* monoclinic caesium hydrogen sulphate (CsHSO4) (P2_1/m, No. 11): r²SCAN CBM effective mass 0.50 m_e
* TlSe-type InGaSe2 (I4/mcm, No. 140): HSE06+SOC CBM effective mass 0.32 m_e
* monoclinic CaY2Te4 (P2/m, No. 10): r2SCAN+rVV10 CBM effective mass 0.38 m_e
* rhombohedral RbNaGa2Cl8 (R-3, No. 148): r2SCAN+rVV10 CBM effective mass 0.59 m_e
* monoclinic vanadium disulfate (V(SO4)2) (C2/m, No. 12): r2SCAN+U+rVV10 CBM effective mass 2.60 m_e
* rhombohedral Cs2RuTe3O12 (R-3m, No. 166): r²SCAN CBM effective mass 4.40 m_e
* Tl2OsF6 (P-3m1): r²SCAN CBM effective mass 41.00 m_e
* trigonal K2Pb2Ge2O7 (P-3, No. 147): r²SCAN CBM effective mass 0.59 m_e
* trigonal BaMgCdBr6 (P-31c, No. 163): r2SCAN+rVV10 CBM effective mass 0.47 m_e
* Cs4GeBr6 (R-3c): r2SCAN+rVV10 CBM effective mass 1.70 m_e
* orthorhombic Fr2CrSe2 (Ibam, No. 72): r2SCAN+rVV10 CBM effective mass 7.80 m_e
* InIrS (Pmn21): r²SCAN CBM effective mass 0.83 m_e
* orthorhombic Cu2AlF6 (Pnnm, No. 58): r²SCAN CBM effective mass 22.00 m_e
* hexagonal K3YSi2O7 (P6_3/mmc, No. 194): r²SCAN CBM effective mass 0.62 m_e
* CaSiN2 (P21/c): r²SCAN CBM effective mass 1.10 m_e
* rhombohedral KAgAl2Cl8 (R-3, No. 148): r2SCAN+rVV10 CBM effective mass 0.49 m_e